First-principles data

When P substituting for Sc at the coincidence interface of Al3Sc(111) with Ti-terminated TiN(111) (one solute atom per 0.87 nm², matched at 1:4 surface cells, rotated by 0°, TiN strained by -3.4% and -3.4%) is calculated with DFT (r2SCAN) (remark: not checked against measurements; an idealized interface, with no sites tried inside the TiN; the conductor would break within itself first), the ΔE_FS of a substitutional solute, bulk Al3Sc site to Al3Sc fracture surface (negative if bound) is -1.15 eV. When Si substituting for Sc at the coincidence interface of Al3Sc(111) with Ti(0001) (one solute atom per 0.87 nm², matched at 1:4 surface cells, rotated by 0°, Ti strained by -1.6% and -1.6%) is calculated with DFT (r2SCAN) (remark: not checked against measurements; an idealized interface, with no sites tried inside the Ti; the conductor would break within itself first), the ΔE_FS of a substitutional solute, bulk Al3Sc site to Al3Sc fracture surface (negative if bound) is -0.97 eV.